## amorphous Si3N4 with 4.3 NH2 and 4.3 NH per nm² versus amorphous SiO2 with 4.1 OH per nm², initial uptake of MoCl5 after the inhibitor bis(dimethylamino)dimethylsilane (100 Pa; a layer with a one-molecule gap in each cell wherever it stays), precursor at 10 Pa
transition-state theory on HSE06-D3(BJ)//r²SCAN+rVV10 (no better than guessing on published processes) results
remark: r2SCAN+rVV10 missed its lab check on sticking probabilities; first steps on ideal surfaces, not a film's selectivity; one patch of a glass that a learned potential made; the slab has a lower form; this approach missed its lab check on selectivity
log10[uptake rate on Si3N4 / uptake rate on SiO2] at 250 °C: 5.3